Formula & Space group & System & Method & Theoretical band gap [eV] \\
\hline
Ga$_5$N$_2$As$_2$Sb & No. 160 & +2% biaxial strain parallel to (0001), zero out-of-plane strain & HSE12s & 0.0 \\
BeAuVO4 & I-4 & on the lattice of BeAgVO4 & HISS+SOC & 2.6 \\
InGa$_5$As$_3$Sb$_3$ & No. 156 & +1.6% isotropic strain within the (0001) plane & LDA & 0.0 \\
NiSnO3 & R-3 & - & HSE06 & 3.4 \\
MgCd$_4$S$_3$Te$_2$ & No. 119 & - & rSCAN & 1.3 \\
KNaS & No. 129 & - & r2SCAN & 2.9 \\
ZrSn2S2Se4 & P3m1 & +1.2% uniaxial strain along [0001] & HSEsol & 1.1 \\
Hg$_3$ZnS$_2$Se$_2$ & No. 35 & - & HSE06 & 0.6 \\